Simulation summary

According to PET-OMat-S (machine-learned potential), 4H-Cu [P63/mmc] (+0.5% uniaxial strain along [11-20]) has a lowest optical phonon at the zone centre (negative if imaginary) of 74.83 cm⁻¹. According to Stillinger-Weber (force field), tetragonal Zn3S2Te [I-4m2, #119] ((001)-plane biaxial strain: -4.5%) has a lowest optical phonon at the zone centre (negative if imaginary) of 87.40 cm⁻¹. At the GFN1-xTB (tight binding) level, trigonal SnSi5 [P3m1, #156] ((0001)-plane biaxial strain: +1.2%) shows a lowest optical phonon at the zone centre (negative if imaginary) of 52.30 cm⁻¹. According to PET-MAD-S 1.6 (machine-learned potential), monoclinic GeSi7 [Pm, #6] has a lowest optical phonon at the zone centre (negative if imaginary) of 95.76 cm⁻¹. At the AM05 level, a sheet of InBCO shows a lowest optical phonon at the zone centre (negative if imaginary) of 72.60 cm⁻¹. At the DFT-LDA level, a nanosheet of Sb2SeTe2 (under an in-plane biaxial strain of +0.75%) shows a lowest optical phonon at the zone centre (negative if imaginary) of 51.33 cm⁻¹. At the PBE+D3(BJ) level, monoclinic Sb2S3 (antimony trisulfide) [C2/m, #12] ((001)-plane biaxial strain: +1.5%) shows a lowest optical phonon at the zone centre (negative if imaginary) of 36.25 cm⁻¹. According to PET-OMat-S+D3(BJ) (machine-learned potential), Sc2YInN4 [Pmm2] has a lowest optical phonon at the zone centre (negative if imaginary) of 108.1 cm⁻¹. According to revPBE+D3(BJ), CuPt-ordered InGaP2 ([0001] axis strained uniaxially by +1.5%) has a lowest optical phonon at the zone centre (negative if imaginary) of 60.15 cm⁻¹. At the GGA-PBEsol level, monoclinic SiCO4 [P2, #3] ((001)-plane biaxial strain: +3%) shows a lowest optical phonon at the zone centre (negative if imaginary) of 89.67 cm⁻¹. According to PET-OMat-S (machine-learned potential), Ag2AuI3 [P-3m1] has a lowest optical phonon at the zone centre (negative if imaginary) of -38.66 cm⁻¹. According to PBE+D3(BJ), hexagonal WMoS4 [P-6m2, #187] has a lowest optical phonon at the zone centre (negative if imaginary) of 32.77 cm⁻¹ and a mean electronic relative permittivity of 12.17. At the GGA-PBE level, cubic MgO (magnesium oxide) [Fm-3m, #225] ([110] axis strained uniaxially by +0.75%) shows a lowest optical phonon at the zone centre (negative if imaginary) of 361.0 cm⁻¹, a mean electronic relative permittivity of 3.170 and a long-wavelength refractive index (mean over directions) of 1.780. In experiments on unstrained MgO (Fm-3m), the electronic permittivity is 2.95 (table mostly at 300 K) and the refractive index is 1.7366 (at 589 nm, isotropic). At the r2SCAN meta-GGA level, geikielite (magnesium titanate) (pressure: 10 GPa) shows a lowest optical phonon at the zone centre (negative if imaginary) of 242.7 cm⁻¹. At the MACE-MPA-0 (machine-learned potential) level, rhombohedral Pb3Zn2S4Se [R3m, #160] shows a lowest optical phonon at the zone centre (negative if imaginary) of 21.63 cm⁻¹. According to SevenNet-0 (machine-learned potential), orthorhombic BaSrSnZrO6 [Pmmm, #47] has a lowest optical phonon at the zone centre (negative if imaginary) of -76.84 cm⁻¹.